Calculated properties

Within MACE-MPA-0 (machine-learned potential), ZnCuMo2O8 [P-1] (remark: doubtful: the cell and its end members may not have kept one structure) is found to have a ΔE_mix vs. C2/c CuMoO4 and C2/c ZnMoO4 of 2.839 meV per atom.